When tetragonal MnNb6O4 (space group P4/mmm) is calculated with PBEsol, the average volume per atom is 13.0 Å^3/atom.
When rhombohedral magnesium germanium nitride (space group R-3m) is calculated with r2SCAN, the theoretical density is 5.51 g/cm³, the decomposition energy (negative if stable) is 251 meV per atom and the cohesive energy Ec is 4.28 eV atom⁻¹. Measurements on MgGeN2 (Pna21) find a density of 4.41 g/cm³ (X-ray density, X-ray powder diffraction).
We ran HSE06 on cubic KLaRuH6 (space group F-43m) and found that its calculated min. direct gap is 3.69 eV.
When orthorhombic CuSi2N3 (space group Cmc21) is calculated with derived from DFT (r2SCAN), the starting DFT (r2SCAN) gap for G0W0 is 2.12 eV.
We ran r2SCAN on Ba3InN3 (space group P21/m) and found that its enthalpy of formation is -0.63 eV atom⁻¹.
When hexagonal Mn3Fe3Ge2B (space group P-62m) is calculated with r2SCAN, the modulus of rigidity is 88 GPa and the modulus of elasticity is 222 GPa.
When orthorhombic antimony nitride (space group Pca21) is calculated with SCAN, the theoretical density is 5.48 g/cm³.
When trigonal BaIn2Ge6As2(10-12) surface (space group P-3m1) is calculated with r2SCAN, the surface energy is 0.72 J m⁻².
When cubic TiIrBe2 (space group Fm-3m) is calculated with r2SCAN, the bulk modulus K is 202 GPa.
When tetragonal ZrZnBi (space group P4/nmm) (non-spin-polarized) is calculated with r2SCAN+rVV10, the calculated energy band gap is 0.00 eV.
We ran PBEsol on tetragonal TiNb3Fe4Al16 (space group P4/mmm) (remark: the magnetic order is undecided) and found that its maximum on-site magnetic moment is 0.88 μ_B, its magnetisation μ0M is 0.13 T, its magnitude of the spin polarisation of the Fermi-level density of states is 68 % and its FM stabilisation energy against the most favourable competing order is 0.0 meV per magnetic atom.
We ran r2SCAN on tetragonal LaMn2P4 (space group I4/mmm) and found that its modulus of rigidity is 62 GPa and its modulus of elasticity is 156 GPa.